Computed values

When Te on O's site in monoclinic ZrO2 [P21/c] (on the O site with 3 Zr neighbours at a mean 2.09 Å, net spin 1 μB at charge +1 and 0 μB at charge 0) is calculated with DD-r2SCAN (remark: it has rearranged away from the named sites; one charge is never the lowest (negative U)), the generalized coordinate change ΔQ, charge states +1/0 is 3.55 amu^½ Å and the maximum atomic displacement between charge states +1 and 0 is 0.22 Å. When substitutional Re on the Si site in alpha-quartz SiO2 [P3221] (total spin moment of 4 μB in the -1 charge state and 3 μB in the -2 charge state, with a metastable structure in the -1 charge state) is calculated with DD-r2SCAN, the generalized coordinate change ΔQ, charge states -1/-2 is 11.84 amu^½ Å and the maximum atomic displacement between charge states -1 and -2 is 1.53 Å. When substitutional B on the Si site complexed with a Ge vacancy defect in zinc-blende Si0.5Ge0.5 [F-43m] (chemically ordered alloy, total spin moment of 0 μ_B in the -1 charge state and 1 μ_B in the -2 charge state) is calculated with DD-r2SCAN (remark: the same atoms are lower as another defect; the spin is unsure; the pair isn't bound at some charges), the generalized coordinate change ΔQ, charge states -1/-2 is 4.85 amu^½ Å and the maximum atomic displacement between charge states -1 and -2 is 0.45 Å. When substitutional F on the C site complexed with a Si vacancy defect in 4H-SiC (on a hexagonal C lattice site and a quasi-cubic Si lattice site, total spin moment 1 μB in the 0 charge state and 0 μB in the -1 charge state) is calculated with r2SCAN, the generalized coordinate change ΔQ, charge states 0/-1 is 0.66 amu^½ Å and the maximum atomic displacement between charge states 0 and -1 is 0.06 Å. We ran HSE06 on substitutional Ta on the Si site in beta-Si3N4 (total magnetic moment 0 μB for q = +1 and 1 μB for q = 0) and found that its generalized coordinate change ΔQ, charge states +1/0 is 1.86 amu^½ Å and its maximum atomic displacement between charge states +1 and 0 is 0.12 Å. We ran HSE06 on substitutional Zr on the Hf site complexed with an O vacancy defect in monoclinic HfO2 [P21/c] (O site surrounded by 4 Hf atoms averaging 2.20 Å away, m_tot(q = 0) = 0 μB, m_tot(q = -1) = 1 μB) and found that its generalized coordinate change ΔQ, charge states 0/-1 is 1.97 amu^½ Å and its maximum atomic displacement between charge states 0 and -1 is 0.12 Å. When a N interstitial defect in β-Ga2O3 (total magnetic moment 1 μB for q = +4 and 0 μB for q = +3) is calculated with r2SCAN (remark: the same atoms are lower as another defect; one charge would lose its carrier to a band), the generalized coordinate change ΔQ, charge states +4/+3 is 2.71 amu^½ Å and the maximum atomic displacement between charge states +4 and +3 is 0.20 Å. We ran r2SCAN on a substitutional Se impurity complexed with a H interstitial defect in Si (total magnetic moment 0 μB for q = +1 and 1 μB for q = 0) (remark: depends on the cell's size) and found that its generalized coordinate change ΔQ, charge states +1/0 is 0.57 amu^½ Å and its maximum atomic displacement between charge states +1 and 0 is 0.04 Å. We ran HSE06 on interstitial H near the interface of amorphous SiO2 on amorphous InGaZnO4 (model 2) (2.0 Å into the amorphous SiO2 from interface 2, bonded to 1 O at charge +1, bonded to 1 Ga + 1 In at charge -1) (remark: one site in one model; one charge is only metastable; its depth differs with its charge; this method missed its lab check; includes rebonding) and found that its offset ΔQ of the potential energy minima in the configuration coordinate diagram, +1/-1 is 12.7 amu^½ Å. When substitutional Sc on the Ga site complexed with a Ga vacancy defect in Ga1 N1 (total magnetic moment 2 μB for q = +1 and 3 μB for q = 0) is calculated with HISS (remark: may be a broken-symmetry spin state; the spin is unsure; the pair isn't bound at some charges), the generalized coordinate change ΔQ, charge states +1/0 is 1.74 amu^½ Å and the maximum atomic displacement between charge states +1 and 0 is 0.14 Å. When Fe on C's site in C [Fd-3m] (net spin 1 μB at charge +1 and 0 μB at charge 0) is calculated with r2SCAN (remark: one charge would lose its carrier to a band), the generalized coordinate change ΔQ, charge states +1/0 is 0.20 amu^½ Å and the maximum atomic displacement between charge states +1 and 0 is 0.02 Å. We ran HSE06 on substitutional W on the Sn site in rutile SnO2 (total magnetic moment 0 μB for q = +2 and 1 μB for q = +1) and found that its generalized coordinate change ΔQ, charge states +2/+1 is 1.91 amu^½ Å and its maximum atomic displacement between charge states +2 and +1 is 0.10 Å.